When bcc W(110) roughened by 0.75 monolayer of its own atoms on random lattice sites (configurational average (2 samples), supercell area A = 114 Å²) is calculated with LAK + Boltzmann transport (remark: the same calculation in r2SCAN missed its lab check), the drift-momentum loss fraction 1 − p on electron scattering (specular = 0) is 0.632, the resistivity size-effect coefficient per surface, Δρ × t, thick-film limit, average over current directions is 10.32 μΩ cm nm, the Δρ·d per surface, thick-film limit, I ∥ [001] is 13.83 μΩ cm nm and the Δρ·d per surface, thick-film limit, I ∥ [11̄0] is 6.79 μΩ cm nm.

We ran PBEsol + Boltzmann transport on bcc Mo(110) with one surface Mo vacancy per cell (surface cell area 112 Å²) (remark: the same calculation in r2SCAN missed its lab check) and found that its drift-momentum loss fraction 1 − p on electron scattering (specular = 0) is 0.444, its resistivity size-effect coefficient per surface, Δρ × t, thick-film limit, average over current directions is 4.55 μΩ cm nm, its Δρ·d per surface, thick-film limit, I ∥ [001] is 4.93 μΩ cm nm, its Δρ·d per surface, thick-film limit, I ∥ [11̄0] is 4.18 μΩ cm nm, its per-defect diffuse scattering cross section is 37.7 Å² and its ρt (defective) − ρt (clean), scaled to an areal defect density of 1 nm⁻² is 3.86 μΩ cm nm.